1. CsRbKCdF5 (Imm2): DFT (r2SCAN) (remark: doubtful) directionally averaged hole effective mass (harmonic mean) 1.988 m₀
2. Cd4ZnSTe4 (R3m): DFT (LDA) (remark: doubtful: the gap is so narrow that the bands may be inverted) directionally averaged hole effective mass (harmonic mean) 0.107 m₀
3. Na2ZrCl6 (R-3): rVV10 directionally averaged hole effective mass (harmonic mean) 1.094 m₀, shear modulus (VRH average) 8.85 GPa, VRH-averaged elastic modulus E 22.43 GPa, elastic constant C11 36.41 GPa, elastic constant C12 13.02 GPa
4. Ba2SrLu4O9 (R32): BEEF-vdW directionally averaged hole effective mass (harmonic mean) 1.026 m₀